Nb2Ta3V2C7 (space group R3m, No. 160) was studied in SevenNet-l3i5 (machine-learned potential), where its formation energy from the elements equals -0.54 eV/atom.
Within vdW-DF-C09, AlIn5P4Sb2 (space group Cm, No. 8) (remark: doubtful: it includes the strain energy of another functional's geometry) is found to have a formation energy from the elements of -0.13 eV/atom.
Within DFT (PBEsol), Zn2Pt3Mg3 (space group Immm, No. 71) is found to have a formation energy from the elements of -0.66 eV/atom.
Within r2SCAN+rVV10, ZrHfGeO6 (space group I4mm, No. 107) (remark: doubtful: it includes the strain energy of another functional's geometry) is found to have a formation energy from the elements of -2.90 eV/atom.
Within PET-OMAD-S (machine-learned potential), PbSi4 (space group Imm2, No. 44) is found to have a formation energy from the elements of 0.23 eV/atom.
AlGa4Ir (space group I4/mcm, No. 140) was studied in PET-MAD-S 1.6 (machine-learned potential), where its formation energy from the elements equals -0.39 eV/atom.
Within DFT-LDA, HfS2I2 (space group P-1, No. 2) (remark: doubtful: it includes the strain energy of another functional's geometry) is found to have a formation energy from the elements of -1.22 eV/atom.
Within DFT (PBEsol), Li4RhO4 (space group I4/m) is found to have a formation energy from the elements of -1.50 eV/atom.
Al3NiTi2 (space group Cmmm, No. 65) was studied in MACE-MPA-0 (machine-learned potential), where its formation energy from the elements equals -0.47 eV/atom.
SrMgF4 (space group I41/a) was studied in DFT (PBEsol), where its formation energy from the elements equals -3.67 eV/atom.
Within DFT (PBEsol), NbCo5 (space group Cmmm) (spins ferromagnetic) is found to have a formation energy from the elements of -0.07 eV/atom.
Within TM, Hf3SSe3Te2 (space group P3m1, No. 156) (remark: doubtful: it includes the strain energy of another functional's geometry) is found to have a formation energy from the elements of -1.24 eV/atom.